We ran r2SCAN on the LaWN2 (112) surface (Pnma, #62) (remark: on (112), C next to La and W, H to W) and found that its r²SCAN barrier height Eb for dissociative chemisorption of gaseous CH4 is 0.23 eV, its DFT-r2SCAN reaction barrier for CH4 dissociation from the adsorbed molecular precursor is 0.43 eV and its TS energy for CH4 bond scission calculated with the r2SCAN meta-GGA is 0.23 eV.
We ran r2SCAN on the (100) surface of Sc4Ru3Ga (Im-3m) (remark: on (100), C next to Sc, H to Ru and Sc) and found that its r²SCAN barrier height Eb for dissociative chemisorption of gaseous CH4 is 0.82 eV, its DFT-r2SCAN reaction barrier for CH4 dissociation from the adsorbed molecular precursor is 0.97 eV, its TS energy for CH4 bond scission calculated with the r2SCAN meta-GGA is 0.82 eV and its energy of dissociatively adsorbed CH4 with adjacent fragments, using the r²SCAN functional is -0.08 eV.
When the (0001) surface of Cr3Nb9S16 (P-3m1) is calculated with r2SCAN (remark: on (0001), next to Nb), the r²SCAN barrier height Eb for dissociative chemisorption of gaseous CH4 is 0.25 eV, the DFT-r2SCAN reaction barrier for CH4 dissociation from the adsorbed molecular precursor is 0.68 eV, the TS energy for CH4 bond scission calculated with the r2SCAN meta-GGA is 0.25 eV and the energy of dissociatively adsorbed CH4 with adjacent fragments, using the r²SCAN functional is -0.49 eV.
We ran r2SCAN on the Ni12In6TaTe12 (010) surface (P21/m, #11) (remark: on the Ta side of (010), next to Ta) and found that its r²SCAN barrier height Eb for dissociative chemisorption of gaseous CH4 is 0.34 eV, its DFT-r2SCAN reaction barrier for CH4 dissociation from the adsorbed molecular precursor is 0.80 eV, its TS energy for CH4 bond scission calculated with the r2SCAN meta-GGA is 0.34 eV and its energy of dissociatively adsorbed CH4 with adjacent fragments, using the r²SCAN functional is -0.82 eV.
We ran r2SCAN on the CrB-type NiB (010) surface (remark: on (010), next to Ni) and found that its r²SCAN barrier height Eb for dissociative chemisorption of gaseous CH4 is 1.54 eV, its DFT-r2SCAN reaction barrier for CH4 dissociation from the adsorbed molecular precursor is 1.60 eV and its TS energy for CH4 bond scission calculated with the r2SCAN meta-GGA is 1.54 eV.
When the NaW5ReAsTe7 (001) surface (P1, #1) is calculated with r2SCAN (remark: on the Na side of (001), next to Re), the r²SCAN barrier height Eb for dissociative chemisorption of gaseous CH4 is 0.79 eV, the DFT-r2SCAN reaction barrier for CH4 dissociation from the adsorbed molecular precursor is 0.94 eV and the TS energy for CH4 bond scission calculated with the r2SCAN meta-GGA is 0.79 eV.
When the Cu4Si (110) surface (P213, #198) is calculated with r2SCAN (remark: on (110), next to Cu), the r²SCAN barrier height Eb for dissociative chemisorption of gaseous CH4 is 1.31 eV, the DFT-r2SCAN reaction barrier for CH4 dissociation from the adsorbed molecular precursor is 1.38 eV and the TS energy for CH4 bond scission calculated with the r2SCAN meta-GGA is 1.31 eV.
We ran r2SCAN on the (11-20) surface of La3AlTiS7 (P63) (remark: on (11−20), C next to La, H to S) and found that its r²SCAN barrier height Eb for dissociative chemisorption of gaseous CH4 is 1.42 eV, its DFT-r2SCAN reaction barrier for CH4 dissociation from the adsorbed molecular precursor is 1.71 eV, its TS energy for CH4 bond scission calculated with the r2SCAN meta-GGA is 1.42 eV and its energy of dissociatively adsorbed CH4 with adjacent fragments, using the r²SCAN functional is 1.18 eV.
When the YNi2 (10-11) surface (P6/mmm, #191) is calculated with r2SCAN (remark: on (10−11), next to Ni and Y), the r²SCAN barrier height Eb for dissociative chemisorption of gaseous CH4 is 0.80 eV, the DFT-r2SCAN reaction barrier for CH4 dissociation from the adsorbed molecular precursor is 0.99 eV, the TS energy for CH4 bond scission calculated with the r2SCAN meta-GGA is 0.80 eV and the energy of dissociatively adsorbed CH4 with adjacent fragments, using the r²SCAN functional is -0.52 eV.
We ran r2SCAN on the Rh2ZnB2 (103) surface (I4/mmm, #139) (remark: on (103), C next to B, H to B and Rh) and found that its r²SCAN barrier height Eb for dissociative chemisorption of gaseous CH4 is 1.39 eV and its TS energy for CH4 bond scission calculated with the r2SCAN meta-GGA is 1.39 eV.
When the LaTh (001) surface (P4/mmm, #123) is calculated with r2SCAN (remark: on the La side of (001), next to La), the r²SCAN barrier height Eb for dissociative chemisorption of gaseous CH4 is 0.87 eV, the DFT-r2SCAN reaction barrier for CH4 dissociation from the adsorbed molecular precursor is 0.94 eV and the TS energy for CH4 bond scission calculated with the r2SCAN meta-GGA is 0.87 eV.
When the HfGa2Al (112) surface (I-4m2, #119) is calculated with r2SCAN (remark: on (112), next to Hf), the r²SCAN barrier height Eb for dissociative chemisorption of gaseous CH4 is 0.82 eV, the DFT-r2SCAN reaction barrier for CH4 dissociation from the adsorbed molecular precursor is 0.96 eV and the TS energy for CH4 bond scission calculated with the r2SCAN meta-GGA is 0.82 eV.
When the CoSnIrTe2S (001) surface (P21, #4) is calculated with r2SCAN (remark: on (001), next to Ir), the r²SCAN barrier height Eb for dissociative chemisorption of gaseous CH4 is 0.27 eV, the DFT-r2SCAN reaction barrier for CH4 dissociation from the adsorbed molecular precursor is 0.41 eV, the TS energy for CH4 bond scission calculated with the r2SCAN meta-GGA is 0.27 eV and the energy of dissociatively adsorbed CH4 with adjacent fragments, using the r²SCAN functional is -0.01 eV.
When the Zr2Nb3AlGeSi2 (010) surface (Pnma, #62) is calculated with r2SCAN (remark: on (010), next to Nb and Zr), the r²SCAN barrier height Eb for dissociative chemisorption of gaseous CH4 is 0.77 eV, the DFT-r2SCAN reaction barrier for CH4 dissociation from the adsorbed molecular precursor is 0.88 eV, the TS energy for CH4 bond scission calculated with the r2SCAN meta-GGA is 0.77 eV and the energy of dissociatively adsorbed CH4 with adjacent fragments, using the r²SCAN functional is -0.25 eV.
We ran r2SCAN on the (110) surface of TiSi15C16 (I-43m) (remark: on the TiSi3C4 side of (110), C nearest to Ti, H to C) and found that its r²SCAN barrier height Eb for dissociative chemisorption of gaseous CH4 is 0.35 eV, its DFT-r2SCAN reaction barrier for CH4 dissociation from the adsorbed molecular precursor is 0.74 eV and its TS energy for CH4 bond scission calculated with the r2SCAN meta-GGA is 0.35 eV.
When the ScIrTe (110) surface (F-43m, #216) is calculated with r2SCAN (remark: on (110), next to Ir), the r²SCAN barrier height Eb for dissociative chemisorption of gaseous CH4 is 0.58 eV, the DFT-r2SCAN reaction barrier for CH4 dissociation from the adsorbed molecular precursor is 0.79 eV and the TS energy for CH4 bond scission calculated with the r2SCAN meta-GGA is 0.58 eV.
We ran r2SCAN on the ScVGe (001) surface (P4/nmm, #129) (remark: on (001), next to Sc) and found that its r²SCAN barrier height Eb for dissociative chemisorption of gaseous CH4 is 1.06 eV, its DFT-r2SCAN reaction barrier for CH4 dissociation from the adsorbed molecular precursor is 1.21 eV, its TS energy for CH4 bond scission calculated with the r2SCAN meta-GGA is 1.06 eV and its energy of dissociatively adsorbed CH4 with adjacent fragments, using the r²SCAN functional is 0.10 eV.
We ran r2SCAN on the Sr7Ta2O12 (01-12) surface (R32, #155) (remark: on (01−12), C next to Sr, H to O and Sr) and found that its r²SCAN barrier height Eb for dissociative chemisorption of gaseous CH4 is 0.42 eV, its DFT-r2SCAN reaction barrier for CH4 dissociation from the adsorbed molecular precursor is 0.66 eV and its TS energy for CH4 bond scission calculated with the r2SCAN meta-GGA is 0.42 eV.
We ran r2SCAN on the Sc11Ni8Bi11 (001) surface (C2, #5) (remark: on (001), next to Ni) and found that its r²SCAN barrier height Eb for dissociative chemisorption of gaseous CH4 is 0.30 eV, its DFT-r2SCAN reaction barrier for CH4 dissociation from the adsorbed molecular precursor is 0.48 eV and its TS energy for CH4 bond scission calculated with the r2SCAN meta-GGA is 0.30 eV.
When the (0001) surface of dhcp La (P63/mmc) is calculated with r2SCAN (remark: on the second side of (0001)), the r²SCAN barrier height Eb for dissociative chemisorption of gaseous CH4 is 0.85 eV, the energy of dissociatively adsorbed CH4 with adjacent fragments, using the r²SCAN functional is -0.76 eV and the TS energy for CH4 bond scission calculated with the r2SCAN meta-GGA is 0.85 eV.
We ran r2SCAN on the Y3NiAlO7 (11-20) surface (P63, #173) (remark: on (11−20), C next to Y, H to O) and found that its r²SCAN barrier height Eb for dissociative chemisorption of gaseous CH4 is 0.74 eV, its DFT-r2SCAN reaction barrier for CH4 dissociation from the adsorbed molecular precursor is 1.10 eV, its TS energy for CH4 bond scission calculated with the r2SCAN meta-GGA is 0.74 eV and its energy of dissociatively adsorbed CH4 with adjacent fragments, using the r²SCAN functional is 0.41 eV.
We ran r2SCAN on the (110) surface of Pd27Te5 (F-43m) (remark: on the Pd13Te3 side of (110), next to Pd) and found that its r²SCAN barrier height Eb for dissociative chemisorption of gaseous CH4 is 0.52 eV, its DFT-r2SCAN reaction barrier for CH4 dissociation from the adsorbed molecular precursor is 0.68 eV, its TS energy for CH4 bond scission calculated with the r2SCAN meta-GGA is 0.52 eV and its energy of dissociatively adsorbed CH4 with adjacent fragments, using the r²SCAN functional is 0.05 eV.
We ran r2SCAN on the Sr2Ga (001) surface (Pnma, #62) (remark: on (001), next to Sr) and found that its r²SCAN barrier height Eb for dissociative chemisorption of gaseous CH4 is 0.95 eV, its DFT-r2SCAN reaction barrier for CH4 dissociation from the adsorbed molecular precursor is 1.07 eV and its TS energy for CH4 bond scission calculated with the r2SCAN meta-GGA is 0.95 eV.
We ran r2SCAN on the (111) surface of Ta6FeIr (Pm-3) (remark: on (111), next to Ta) and found that its r²SCAN barrier height Eb for dissociative chemisorption of gaseous CH4 is 0.28 eV and its energy of dissociatively adsorbed CH4 with adjacent fragments, using the r²SCAN functional is -1.08 eV.